## diamond cubic Si, Li_i–Zn_Si, charge -1, C3v symmetry, atom: the defect's Li, with 1 Zn and 9 Si as neighbours
RPBE at r2SCAN's lattice results
single-atom (Einstein) wavenumber (stiffest axis, with all other atoms held, 64-site cell, one k-point): 435 cm-1

## rock-salt MgO supercell with 4 of its 16 Mg atoms replaced by Be, one quasi-random cell, (111) film at +2% biaxial strain, space group P1, pseudocubic axes a ≤ b ≤ c, single domain at 0 K and fixed strain
PBEsol results
remark: the same calculation in r2SCAN+rVV10 missed its lab check; for one orientation of the dopants; r2SCAN+rVV10 misses the rise in permittivity seen in real (Be,Mg)O films
lowest principal static permittivity: 9.78
middle principal static permittivity: 10.4
highest principal static permittivity: 12.2

## ZrO2:Ge (Pca2₁, Ge on 6.25% of cation sites), (001) epitaxial film, biaxial strain of +2%, alloy modelled by one Zr30Ge2O64 SQS, spatially uniform switching by oxygen transit through the metal planes, via Pbcm
HSE06 on r2SCAN+rVV10 geometries results
calculated band gap (at the transition state): 4.63 eV

## reaction WBr5* + H* → WBr4* + HBr* on Si-terminated tetragonal WSi2(112)
r2SCAN+rVV10//rev-vdW-DF2 results
remark: the same calculation in rev-vdW-DF2 missed its lab check
activation barrier from the separately adsorbed reactants: 2.26 eV

## Sr3Al2Si2 [#71], crystal structure from r²SCAN, cell edges a, b, c in order of increasing length
r2SCAN + SOC + Boltzmann transport with a constant mean free path results
remark: the same calculation in r2SCAN missed its lab check; a component's sign depends on the scattering that is assumed; so anisotropic that a polycrystal's value can lie far from the mean
ordinary weak-field Hall coefficient at 295 K (negative if electron-like) (field along a): 0.231 ×10⁻¹⁰ m³/C
ordinary weak-field Hall coefficient at 295 K (negative if electron-like) (field along b): -1.39 ×10⁻¹⁰ m³/C
ordinary weak-field Hall coefficient at 295 K (negative if electron-like) (field along c): 4.83 ×10⁻¹⁰ m³/C
ordinary weak-field Hall coefficient at 295 K (negative if electron-like) (averaged over directions): 1.23 ×10⁻¹⁰ m³/C

## Al(CH3)2F/W(110) adsorption system
detailed balance with unit sticking on RPBE//rev-vdW-DF2 results
remark: the same calculation in rev-vdW-DF2 missed its lab check on binding energies; a bond is so stretched that an adsorbate may be little more than its pieces; some starts fell apart, so it may be short-lived
log10 of the desorption rate constant in s⁻¹ (200 °C): 10.4
log10 of the desorption rate constant in s⁻¹ (300 °C): 11.8
log10 of the desorption rate constant in s⁻¹ (400 °C): 12.8

## amorphous In-Ga oxide (In:Ga = 1:5), O atom (neighbours Ga at 1.86 Å (which has 5 O), Ga at 1.93 Å (4 O), In at 2.07 Å (6 O); 3.8 Å from the defect) at an O vacancy holding two H (charge 0; as two H on metals; the missing O was bonded to 3 Ga; nearest metals Ga at 2.0 Å, Ga at 2.0 Å, Ga at 2.5 Å, Ga at 3.2 Å and Ga at 3.6 Å)
r2SCAN results
remark: not checked against measurements; a learned potential made the glass; with the core hole its sign may differ
initial-state O 1s binding-energy shift (relative to its element's mean in the defect-free film): -0.39 eV
initial-state O 1s binding-energy shift (relative to the same atom without the defect): 0.32 eV

## zinc-blende BP, point defect Cr_i, neutral, defect concentration 1 × 10²⁰ cm⁻³
PBEsol (partly with r2SCAN force constants) + T-matrix and Boltzmann transport results
remark: the same calculation in r2SCAN missed its lab check; from a small supercell, whose images affect the defect strongly
mean phonon-defect scattering rate (1.5 THz): 0.14 ns⁻¹
mean phonon-defect scattering rate (2 THz): 0.45 ns⁻¹
mean phonon-defect scattering rate (3 THz): 2.5 ns⁻¹
mean phonon-defect scattering rate (4 THz): 9.5 ns⁻¹
mean phonon-defect scattering rate (6 THz): 130 ns⁻¹
mean phonon-defect scattering rate (8 THz): 200 ns⁻¹

## amorphous TiO2 surface bearing 4.1 OH groups per nm², reaction O-[C5H13O2Si]* + HfCl4 → O-HfCl3* + [C5H13O2Si]Cl* at a full inhibitor layer of trimethoxy(propyl)silane (bound by Si(nPr)(OMe)3 + H* → SiC5H13O2* + CH4O; 2.0 per nm²), less one molecule per cell,, lateral cell area 1.46 nm², under 10 Pa of gas
transition-state theory on HSE06-D3(BJ)//r2SCAN+rVV10 results
remark: not checked against measurements; one patch of a glass that a learned potential made; other bonds change too; the product can fall back, so it assumes a further step that takes 1 s; with estimated vibrations
log10 of the net rate per site in s⁻¹, ignoring competing reactions (150 °C): -14.5
log10 of the net rate per site in s⁻¹, ignoring competing reactions (250 °C): -11.7
log10 of the net rate per site in s⁻¹, ignoring competing reactions (350 °C): -9.8

## cleavage of hydrogen from surface-bound SiHOCH3, with SiOCH3 and H both staying adsorbed, on TaSi2(10-12) terminated by silicon
harmonic transition-state theory on rev-vdW-DF2 results
remark: this method missed its lab check on barriers; the surface itself rearranges
log10 of the forward rate constant in s⁻¹ (200 °C): 12.5
log10 of the forward rate constant in s⁻¹ (300 °C): 12.6
log10 of the forward rate constant in s⁻¹ (400 °C): 12.7

## C6H8 (1,3-cyclohexadiene) adlayer on Ir(111), 1.61 nm² cell, chd: 1,3-cyclohexadiene
rev-vdW-DF2 results
work function (2.5 per nm²): 3.86 eV
mean Bader charge per adsorbate (2.5 per nm²): -0.21 e

## gas-phase ion-pair formation e⁻ + SiMe2(NMe2) → SiMe2⁺ + NMe2⁻ + e⁻
B2GP-PLYP-D3(BJ)//ωB97X-D3(BJ) results
remark: not checked against measurements
thermochemical threshold energy at 0 K: 10.14 eV

## Ni(CO)4* on NiSi(010) (Ni/Si termination, cell with b < a < c)
rev-vdW-DF2 results
remark: this method missed its lab check
adsorption energy (negative if bound): -1.56 eV
formation energy (against Ni(s), CH4(g), H2O(g) and H2(g)): 6.59 eV

## gas-phase dissociation SiH3(tBu) → SiH2(tBu) + H
CCSD(T)//ωB97X-D3(BJ) results
remark: not checked against measurements
bond dissociation energy at 0 K: 3.94 eV

## OH⁻-induced splitting of Sn(OH)3-OSn(OH)3 (SnO2 model cluster) at its Sn–O bond under aqueous conditions, 1 further explicit water, etchant at 1 mol/L, hydrolysis
r2SCAN-D4/SMD//B3LYP-D4 results
remark: this method missed its lab check; includes the metal's uptake of water; the metal may hold too few waters; with so few waters the separated reactants lie too high, so the etchant seems too reactive; forms with a further bridge, which can be much lower, were left out
Gibbs energy of the reactant complex relative to the separated reactants (25 °C): -142.3 kJ/mol
Gibbs energy of the transition state relative to the separated reactants (Sn-O breaks, 25 °C): -98.3 kJ/mol
Gibbs energy of the product complex relative to the separated reactants (25 °C): -102.2 kJ/mol

## gas-phase reaction SbH2(nPr) → SbH + C3H8
PBE0-D3(BJ) results
magnitude of the transition state's imaginary frequency: 1163 cm-1
Sb-H distance in the transition state (breaking bond): 1.764 Å
Sb-C distance in the transition state (breaking bond): 2.446 Å
C-H distance in the transition state (forming bond): 1.469 Å